First-principles data

B2GP-PLYP-D3(BJ)//ωB97X-D3(BJ) predicts that the dissociation of gas-phase SnF4(C2H4) on electron capture into neutral F and a loose fragment complex of overall formula SnF3(C2H4)⁻ (remark: not checked against measurements) has a 0 K thermochemical limit for the reaction of 0.45 eV.
DD-PBE0 + transition-state theory with r²SCAN prefactors gives oxygen vacancy in amorphous In–Ga–Zn–O (In:Ga:Zn = 5:1:3) (mean across sites) (remark: a learned potential made the glass; not checked against measurements; in r2SCAN it would probably ionise first at most sites; a larger cell would probably lower r2SCAN's barrier at most sites) a log10 vacancy hopping rate [s⁻¹], lowest-Ea jump, charge 0, 100 °C of -10.4, a log10 vacancy hopping rate [s⁻¹], lowest-Ea jump, charge 0, 250 °C of -3.5 and a log10 vacancy hopping rate [s⁻¹], lowest-Ea jump, charge 0, 400 °C of 0.4.
ωB97M-V/SMD//B3LYP-D4 gives the initial intermediate in aqueous-phase Ge–Si bond breaking by OH⁻ in the Ge(SiH3)2F–SiH3 cluster model of SiGe (3 further explicit waters, etchant at 1 mol/L, associative path; at this point: adduct) a Wiberg bond index of the Ge–Si bond to the leaving group of 0.97, an IAO atomic charge at the Ge centre of 0.34 e, an IAO charge q(Si) of the leaving atom of 0.45 e and a Wiberg bond order of the new Ge–O bond of 0.54.
one-shot HSE06 on r²SCAN+rVV10 orbitals and geometries gives a free-standing (001) film of 11 cation layers cut from rutile (P42/mnm) SnO2 (bare) (remark: not checked against measurements; the k-mesh can miss a band edge) an E_vac − E_VBM averaged over both surfaces of 7.52 eV.
DFT-HSE06 predicts that V_O defect in amorphous InGaZnO4 (average of 5 O sites with 2 In, 1 Ga and 1 Zn as nearest neighbors) (remark: a learned potential made the glass; not checked against measurements) has a lowest vacancy hopping barrier for a single hop in the +2 charge state of 0.47 eV.
a collision-limit estimate on CCSD(T)//PBE0-D3(BJ) predicts that the gas-phase reaction ZnEt2 → ZnEt + Et (remark: not checked against measurements) has a log10 k∞ (s⁻¹), upper bound, 200 °C of -12.7, a log10 k∞ (s⁻¹), upper bound, 300 °C of -7.0 and a log10 k∞ (s⁻¹), upper bound, 400 °C of -3.1.
DFT-r2SCAN predicts that a vacancy on the N sublattice neighboring a Si-on-N antisite in β-Si3N4 (P6_3/m, #176) (3-fold Si-coordinated N site (mean distance 1.74 Å) and 3-fold Si-coordinated N site (mean distance 1.74 Å), total magnetic moment 0 μB for q = -2 and 1 μB for q = -3) (remark: this method missed its lab check) has a (2−/3−) CTL above the VBM of 4.72 eV and a (2−/3−) CTL below the CBM of 0.27 eV.
r²SCAN+rVV10 gives free-standing wz-AlN(10-10) (bulk space group P6_3mc, thickness of 4 cation layers) (before adsorption) (remark: not checked against measurements) a surface energy (mean of both faces) of 2.64 J/m², an E_rel (ref. bulk WZ, P63mc) of 634.4 meV per cation and a magnitude of the vacuum-level offset between the two faces of 0.01 eV.
HISS gives interstitial H in non-crystalline In-Zn oxide of metal ratio In:Zn = 1:3 (Fermi energy at EC, chemical potential set by ½H2) (remark: a learned potential made the glass; not checked against measurements; some of its traps are shallow in r2SCAN, and may ionise in a larger cell) a σ(E_f) over sites, q = -1 of 0.38 eV and a SD over sites of the formation energy E_f in the -1 charge state (non-hydride configurations excluded at -1) of 0.26 eV.
r²SCAN+rVV10 predicts that a surface O atom (bonded to 2 Al, and to Al of the adsorbate; accepting an H bond from O; level with the adsorbate-free surface's top heavy atom) beside reacted AlMe (turned into CH4Al (with H from the slab, on O)) on α-Al2O3 (0001) (hydroxylated, bridging OH: 15.3 nm⁻²) (adsorption density 0.73 nm⁻²) (remark: other products may be lower) has a shortest O–Al bond length of 1.80 Å, a longest O–Al bond length of 1.92 Å, an interatomic distance of the O-Al bond (substrate to adsorbate) of 1.75 Å and a H···acceptor distance of the hydrogen bond accepted from O of 2.15 Å.
r²SCAN+rVV10 gives a C atom (bonded to H and 2 C, and to Mo of the surface; C-C 1.43 to 1.46 Å, C-surface Mo 2.21 Å; one of 2 alike) of intact adsorbed benzaldehyde on adsorbate-free Mo (110) facet (adsorption density 0.89 nm⁻²) a d_C-H of 1.08 Å and a vertical distance above the highest heavy atom of the adsorbate-free surface of 2.3 Å.
TASK predicts that missing O atom near the interface of amorphous HfO2 with amorphous InGaZn4O7 (d = 5.5 Å from interface 2 into a-HfO2, local coordination 4 × Hf) (remark: one site in one model; one charge is only metastable; a nearby site is lower; a lower state of another sort isn't counted; not converged with the cell's size; a lower structure may be missing; the same calculation in HSE06 missed its lab check) has an ε(+2/0) − E_VBM, a-InGaZn4O7 of 3.31 eV.